First-principles data

a-SiO2 (4.1 OH/nm²), I atom (in I2Ti; bonded to Ti; one of 2 alike) of the adsorbed product of the step O-H* + O-TiI3* → (O)2TiI2* + HI (earlier: TiI4 binds at O-H and loses I as HI), coverage 0.69 × 10¹⁴ cm⁻²
functional: r2SCAN+rVV10
remark: one small patch, and a learned potential made the glass; the surface is metastable, as it has a lower form; the product may have lower forms
d_I-Ti: 2.56 Å
height above the topmost non-hydrogen atom of the adsorbate-free surface: 2.8 Å